First-principles data

MgRh2NiC (space group P4/mmm) by r2SCAN => formation energy per atom -0.28 eV per atom
AgSe2O5 (space group C2/c) by SevenNet-0+D3(BJ) (machine-learned potential) => bulk modulus B0 17 GPa
GaAl2P2As (space group I-4m2), +4.5% uniaxial strain along [110] by r2SCAN => total energy per atom referenced to zero strain 12.80 meV/atom, uniaxial stress (tension positive) 4.515 GPa
InAlGa2As2Sb2 (space group Pm) by LMBJ => reciprocal of the direction-averaged inverse hole effective mass 0.174 m_e
Ir2CoNi (space group C2/m) by HSE06 => computed energy band gap 0.00 eV
Ta3Nb3As3Sb2P (space group C2), external pressure of 4 GPa by PBEsol (remark: without LO-TO splitting) => top zone-centre optical mode 375 cm-1
rhombohedral Ba2BiSbO6 by HISS => computed energy band gap 3.56 eV
Hf2VIrO8 (space group Cmm2), cell parameters taken from Hf2NbIrO8 by HSE06 => computed Eg^dir 1.268 eV
LiMn3S4F2 (space group P-3m1) by LDA+U => electronic density of states near the Fermi level (within about 0.2 eV) 0.218 states/eV per atom, spin polarization ratio near the Fermi energy 99.04 %, largest atomic spin magnetic moment 4.443 μ_B
RbLaF4 (space group P4/mmm) by PBEsol => average electron effective mass 3.46 m_e
ordered Mg0.5Zn0.5O (space group P4/mmm), under uniaxial strain of +1% in the [110] direction, other dimensions fixed by rigid-ion Morse (force field) => total energy per atom referenced to zero strain 0.843 meV/atom, uniaxial stress (tension positive) 2.837 GPa
PbGe (space group Cm) by HSE03 => computed energy band gap 0.00 eV
MgZnY4O8 (space group F-43m) by LDA => average electron effective mass 0.41 m_e
As3P (space group P-1) by vdW-DF2 => volume 26.8 A^3/atom
Li3Ga (space group Fm-3m), external pressure of 3 GPa by BEEF-vdW => electronic density of states near the Fermi level (within about 0.2 eV) 0.375 states/eV per atom, mean carrier speed at the Fermi energy 8.383 10⁵ m/s
SrCaAl (space group P4/nmm), cell parameters taken from SrCaZn by AM05 => electronic density of states near the Fermi level (within about 0.2 eV) 1.067 states/eV per atom
Mg2HfTiO6 (space group R3), -0.75% strain applied along the [0001] axis by PBEsol => static dielectric constant ε0 21.9
ordered MgAs0.5P3.5 (space group P1), under biaxial strain of +2% in the (001) plane, other dimensions fixed by LDA => total energy per atom referenced to zero strain 6.609 meV/atom, mean biaxial stress (tension positive) 2.577 GPa
Li4ZrS4 (space group I-42m) by HSE06 => volume 22.0 A^3/atom
Al2CS (space group P-4m2) by PBEsol => polarization-averaged long-wavelength refractive index 2.649
Ru7Rh (space group Fmm2) by MACE-MPA-0 (machine-learned potential) => volume 13.9 A^3/atom
MoPtAl2 (space group P4/mmm), under biaxial strain of -3% in the (001) plane, other dimensions fixed by rSCAN => electronic density of states near the Fermi level (within about 0.2 eV) 0.657 states/eV per atom, mean carrier speed at the Fermi energy 3.345 10⁵ m/s, total energy per atom referenced to zero strain 37.34 meV/atom, mean biaxial stress (tension positive) -14.58 GPa
AgCuAl4 (space group P3m1) by r2SCAN => phonon-limited basal-plane resistivity at 300 K 5.249 μΩ-cm, ρph(300 K) along c 5.119 μΩ-cm, EPC constant λ 0.337, electron mean free path (EMFP) at 300 K 19.05 nm
InGaAl2Sb3As (space group Cm) by HSE06 => computed energy band gap 1.08 eV
Bi4Se4Br3Cl (space group Cm) by PET-MAD-S 1.6+D3(BJ) (machine-learned potential) => volume 31.0 A^3/atom
TaRuNiCu (space group P-1) by r2SCAN+rVV10 => volume 13.1 A^3/atom
C54 RuAl2, under biaxial strain of +1% in the (100) plane, other dimensions fixed by rev-vdW-DF2 => lowest zone-center optical phonon frequency (negative if imaginary) 124.6 cm-1
Ni2InAuSn2 (space group P-4m2), on the lattice of Cu2InAuSn2 by HISS => lowest zone-center optical phonon frequency (negative if imaginary) 57.01 cm-1
Zr6CdAg (space group Pm-3) by r2SCAN => density ρ 7.339 g/cm^3, average nearest-neighbor distance ⟨dNN⟩ 2.855 Å, cell length a 5.579 Å, mean distance d_avg of the 12 nearest atoms from the Cd site 3.124 Å
Ni2AlGa (space group P4/mmm), on the lattice of Pd2AlGa by r2SCAN (remark: without LO-TO splitting) => top zone-centre optical mode 204 cm-1
In5As2Sb3 (space group I-4m2) by PET-OMAD-S (machine-learned potential) => single-crystal elastic constant C44 28.71 GPa, ν_VRH 0.302, theoretical Vickers hardness (Hv, empirical model) 3.185 GPa, polycrystalline longitudinal sound velocity 3.624 km s⁻¹, vt (polycrystal) 1.931 km s⁻¹, θD^el 202.3 K
TaV2C3 (space group P-6m2) by SevenNet-l3i5 (machine-learned potential) => volume 9.9 A^3/atom